Computed values

Q: What does DFT (PBEsol) give for the (0001) face of NbNi$_{3}$ [P6$_{3}$/mmc, hexagonal] (8.5 Å thick film)?
A: The specific surface energy is 2.38 J m-2.

Task: estimate the DFT (PBEsol) result for a substitutional Ca impurity at the La site (next to 4 Fe and 10 Sn) in La$_{3}$Fe$_{2}$Sn$_{7}$ [P2/m, monoclinic] (1 in every 6 substituted).
Answer: a-axis lattice constant 4.626 Å, unit-cell edge length b 4.611 Å, c 13.79 Å, average nearest-neighbor distance at the 14-coordinate dopant site 3.497 Å and relative change in mean atomic volume -0.149 %

Q: What does HSE06 hybrid DFT give for the (101) face of TiRu$_{5}$Si$_{4}$ [P4/mmm, tetragonal] (11.5 Å thick film) (remark: doubtful: it includes the strain energy of another functional's geometry)?
A: The specific surface energy is 2.80 J m-2.

Task: estimate the HSE06 hybrid DFT result for BaRa2Al3Si3H3 [R3].
Answer: calculated energy gap 1.27 eV